Q: What does r²SCAN give for MnNiRhIn [F-43m, No. 216]?
A: The magnetisation is 1.00 T and the spin polarisation at Fermi level is 38 %.

Task: estimate the r²SCAN result for BaAuGa [P2_13, No. 198].
Answer: bulk modulus 52 GPa

Task: estimate the r²SCAN result for Sc5Sb [Cmmm, No. 65].
Answer: interband ε2 (0.5 eV) 62, interband ε2 (0.75 eV) 49, interband ε2 (1 eV) 34, interband ε2 (1.25 eV) 20, interband ε2 (1.5 eV) 15 and interband ε2 (2 eV) 12

Task: estimate the r²SCAN result for Ag3GaAl2 [Pmmn, No. 59].
Answer: nearest neighbours (Ag–Al) 2.73 Å and nearest neighbours (Ag–Ga) 2.78 Å

Q: What does r2SCAN+rVV10 give for BiGaSe [P3m1]?
A: The unscreened plasma energy of free electrons is 5.09 eV, the least unscreened plasma energy over polarisations is 0.25 eV, the lowest plasmon is 1.78 eV, the interband onset is 1.63 eV, the width of clear window above plasmon is 0.00 eV and the sunlight absorbed by an opaque piece is 50 %.

Q: What does r²SCAN give for Mg3Zr12Ti [P4/mmm, No. 123]?
A: The states at the Fermi level per eV per atom of its element (Zr 4d) is 1.11 and the states at the Fermi level per eV per atom of its element (Ti 3d) is 0.93.

Task: estimate the HSE result for KTi(SO4)2·H2O [P2_1/m, No. 11].
Answer: sizes of the largest moments within atomic spheres (Ti) 0.72 μB

Q: What does r²SCAN give for La2CoPd3As4 [P-4m2]?
A: The states at the Fermi level per eV per atom of its element (La 5d) is 0.27, the states at the Fermi level per eV per atom of its element (La 4f) is 0.075, the states at the Fermi level per eV per atom of its element (Co 3d) is 0.28, the states at the Fermi level per eV per atom of its element (Pd 4d) is 0.16, the states at the Fermi level per eV per atom of its element (As 4s) is 0.019 and the states at the Fermi level per eV per atom of its element (As 4p) is 0.22.

Task: estimate the r²SCAN result for NiSn [P6/mmm, No. 191].
Answer: shear modulus 51.1 GPa, Young's modulus 135 GPa, Poisson ratio 0.32, density 8.64 g/cm³, hydrostatic bulk modulus 125 GPa and universal anisotropy index 0.22

Q: What does r2SCAN shifted to the HSE06 gap + SOC give for CsPaN2 [R-3m, No. 166]?
A: The refractive index at 589 nm (across c) is 2.70 and the refractive index at 589 nm (along c) is 2.42.

Task: estimate the r²SCAN result for Sc4AsSe3 [Cmmm, No. 65].
Answer: mean interband ε2 from 800 to 2500 nm 13

Q: What does r2SCAN + SOC give for K2HfBr6 [Fm-3m]?
A: The r2SCAN gap with the coupling is 3.30 eV.